DFT results

According to r2SCAN+rVV10, the reaction Mo(NtBu)2(NMe2)2 → Mo(NtBu)2(NMe2)* + NMe2* (Mo(NtBu)2(NMe2)2 = bis(tert-butylimido)bis(dimethylamido)molybdenum) at a full inhibitor layer of acetylacetone (enol) (bound by Hacac → C5H7O2* + ½ H2; 3.4 per nm²), less one molecule per cell, on clean TiN(100) (supercell area of 1.78 nm²) (remark: an unconfirmed saddle) has a Bader charge of the reacting Ti atom at the transition state of 1.95 e, a Bader charge of the reacting Mo atom at the transition state of 2.05 e and a Bader charge of the reacting N atom at the transition state of -1.14 e.